Calculated properties

formula & symmetry & system & theory & volume [Å³ per atom] \\
\hline
orthorhombic AgCu2Sn & Pmm2 & -2.25% [001] uniaxial strain & DFT (LDA) & 15 \\